Simulation summary

Formula & Space group & System & Method & Remark & Substitutional energy [eV] \\
\hline
Rb₂SiS₃ & C2/m & Rb-site K (5-fold site), 1/12 substitution & HSE06 & doubtful: it includes the strain energy of another functional's geometry & 0.1 \\
S$_{2}$Se$_{2}$SnTi & P$\bar{3}$m1, No. 164 & Al replacing Ti (Al$_{Ti}$), site fraction 1/4 & r2SCAN+D3(BJ) & - & 2.0 \\
InRhSrZn & R3m, No. 160 & Au replacing Rh (Au$_{Rh}$), site fraction 1/8 & SevenNet-0 (machine-learned potential) & - & -0.3 \\
TaTe2H & R3m & Bi substituting for Te (site 2 of 2), 1 in 32 & optPBE-vdW & - & 1.6 \\